Calculated properties

Within ωB97X-D3(BJ), gaseous P(iPr)Cl2 (name: dichloro(isopropyl)phosphine) is found to have an E_ZPE of 2.688 eV. Within ωB97X-D3(BJ), gaseous GaMe2(SiMe3)⁻ (doublet, anion of: dimethyl(trimethylsilyl)gallium) is found to have an E_ZPE of 4.929 eV. gaseous TaCl2(OEt)⁺ (doublet, cation of: dichloro(ethoxo)tantalum) was studied in ωB97X-D3(BJ), where its E_ZPE equals 1.997 eV. Within ωB97X-D3(BJ), gaseous Ru(acac)2(CO)2⁻ (doublet, anion of: bis(acetylacetonato)dicarbonylruthenium) is found to have an E_ZPE of 6.581 eV. gaseous WOI⁺ (triplet, cation of: iodooxotungsten) was studied in ωB97X-D3(BJ), where its E_ZPE equals 0.099 eV. gaseous MoO3 (name: molybdenum trioxide) was studied in ωB97X-D3(BJ), where its E_ZPE equals 0.250 eV. Within ωB97X-D3(BJ), gaseous MoF(NH2) (name: amidofluoromolybdenum) is found to have an E_ZPE of 0.726 eV, a min. harmonic vib. freq. of 123 cm^-1 and a largest harmonic wavenumber of 3623 cm^-1. gaseous Sc(SH)3 (name: tris(sulfanyl)scandium) was studied in ωB97X-D3(BJ), where its E_ZPE equals 0.710 eV, its min. harmonic vib. freq. equals 62 cm^-1 and its largest harmonic wavenumber equals 2711 cm^-1.